A neutral Sn$_{\mathrm{Ti}}$ center in Ti$_6$PdSn (space group #200) (calculated in a cell of 32 atoms) was studied in r²SCAN+rVV10, where its D(E) averaged from about 0.4 eV below to about 0.4 eV above E$_F$ equals 1.063 states/eV per atom.
Cd$_6$Te$_5$Se (space group #8) was studied in HSE06@PBE, where its calculated bandgap energy equals 1.2 eV.
The (001) surface plane of Pt$_5$NiCu$_6$ (space group #71) (17.1-Å-thick slab) was studied in DFT-PBEsol, where its WF equals 5.4 eV.
IrNiGe2 (space group Pmc21) was studied in DFT-PBEsol, where its cell volume per atom equals 14 Å³ per atom.
Within rVV10, S substituting for Te (next to 1 Ga and 2 In) in InGa7Te2Se6 (space group P1) (1 in 4) is found to have a substitution energy E$_{sub}$ of -1.0 eV.
Within DFT (r2SCAN), the (100) surface plane of K$_2$ThAu$_2$Te$_4$ (space group #12) (8.1-Å-thick slab) is found to have an EA of 3.7 eV.
A (0001) film of RuIr$_2$Co$_2$ (roughly 10 angstroms thick, using the ordered phase's crystallographic axes) was studied in DFT (LDA), where its WF equals 5.6 eV.
Within DFT-PBEsol, a Ga$_{\mathrm{Sn}}$ center in cubic WSnO$_4$ (substituted fraction x = 1/4) is found to have a net spin magnetic moment per cell of 0.999 μB and a largest single-site spin moment (m$_{max}$) of 0.428 μB.